Simulation summary

| compound | case | method | remark | C_Q (e²qQ/h) of ⁷¹Ga [MHz] |
|---|---|---|---|---|
| amorphous InGaZnO₄ with a low mass density of 5.53 g cm⁻³ | Ga atom (bonded to 4 O; 2.90 Å from the defect) at an O vacancy (charge 0; the missing O was bonded to 2 In and 1 Ga; nearest metals In at 1.5 Å, In at 2.0 Å, Ga at 2.9 Å, Ga at 3.2 Å and In at 3.2 Å) | HSE06 on r2SCAN geometries | such values missed their lab check; a learned potential made the glass | 15.1 |